Calculated properties

(100) C8F4N2 surface (C2) by r²SCAN+rVV10 -> surface energy 0.09 J/m²
Mg2HgSe3 (magnesium mercury selenide) (Cc), (101) facet by r²SCAN+rVV10 -> surface energy 0.52 J/m²
Fe8Ga2Sn intermetallic (C2/m), (112) facet by r2SCAN meta-GGA -> surface energy 1.69 J/m²
Mn6RuRh intermetallic (P4/mmm), (111) facet by r2SCAN meta-GGA -> surface energy 2.09 J/m²
(100) Ge2MnSe4 surface (Pnma) by r2SCAN meta-GGA -> surface energy 0.09 J/m²
SmPd2Ge (samarium palladium germanide) (Pnma), (100) facet by r2SCAN meta-GGA -> surface energy 1.35 J/m²
Fe5Ni intermetallic (Cmmm), (151) facet by r2SCAN meta-GGA -> surface energy 2.57 J/m²
(001) AsMg2N3 surface (Cmc21) by r2SCAN meta-GGA (remark: may be polar) -> surface energy 1.79 J/m²
NbN (niobium nitride) (P-62m), (10-11) facet by r2SCAN meta-GGA -> surface energy 2.42 J/m²
Fe7Pt6 (R-3m), (01-12) surface by r2SCAN meta-GGA -> surface energy 2.01 J/m²
Bi2TiO5 (Cmc21), (310) surface by r²SCAN+rVV10 -> surface energy 0.81 J/m²
Cs2AgAlCl6 (cesium silver aluminum chloride) (Fm-3m), (210) facet by r2SCAN meta-GGA -> surface energy 0.20 J/m²
HfZr2Co9 (R-3m), (01-18) surface by r2SCAN meta-GGA -> surface energy 2.32 J/m²
(112) B2CCo2Y surface (I4/mmm), no spin by DFT (PBEsol) -> surface energy 2.10 J/m²
(001) SSn2Te surface (Pm) by r²SCAN+rVV10 -> surface energy 0.25 J/m²
MnCoGa (P3m1), (11-20) surface by r2SCAN meta-GGA -> surface energy 1.71 J/m²
(111) B2 CoTi surface by r2SCAN meta-GGA -> surface energy 2.71 J/m²
MgCdSn2P4 (I-4), (102) surface by r2SCAN meta-GGA -> surface energy 0.78 J/m²
(213) scheelite-type AgO4Tc surface (I41/a) by r2SCAN meta-GGA -> surface energy 0.29 J/m²
(20-21) C3SiV4 surface (P63/mmc) by r2SCAN meta-GGA -> surface energy 2.14 J/m²
Ba4Ta2O9 (barium tantalum oxide) (P63/m), (0001) facet by r2SCAN meta-GGA -> surface energy 0.68 J/m²
(101) Cd3STe2 surface (Cc) by r²SCAN+rVV10 -> surface energy 0.42 J/m²
CuZnGaTe3 (copper zinc gallium telluride) (Cm), (010) facet by r2SCAN meta-GGA -> surface energy 0.34 J/m²
BaPbHf2O6 (barium lead hafnium oxide) (Imm2), (101) facet by r2SCAN meta-GGA -> surface energy 1.11 J/m²